Simulation summary

Q: What does r2SCAN+D3(BJ) give for monoclinic Sr<sub>4</sub>O<sub>2</sub>I<sub>3</sub>Br in Cm, no. 8 (remark: doubtful)?
A: The hole mass (harmonic mean over directions) is 1.226 m_e.

Q: What does HSEsol give for monoclinic Cu<sub>2</sub>Ga<sub>2</sub>SeS<sub>3</sub> in C2, no. 5?
A: The hole mass (harmonic mean over directions) is 0.408 m_e, the shear modulus (Hill average) is 37.73 GPa, the Young's modulus (Hill average) is 98.51 GPa, the highest zone-centre vibration of the computed cell is 366.5 cm⁻¹, the energy of mixing from CuGaSe2 and CuGaS2 in the I-42d structure is 5.084 meV/atom and the Poisson's ratio (Hill average) is 0.305.

Q: What does DFT (PBEsol) give for monoclinic KZrO<sub>3</sub> in C2/m, no. 12 (remark: doubtful: two programs disagree under PBEsol)?
A: The hole mass (harmonic mean over directions) is 2.692 m_e.

Task: estimate the DFT (r2SCAN) result for hexagonal Ba<sub>2</sub>SrBr<sub>6</sub> in P-62m, no. 189.
Answer: hole mass (harmonic mean over directions) 1.077 m_e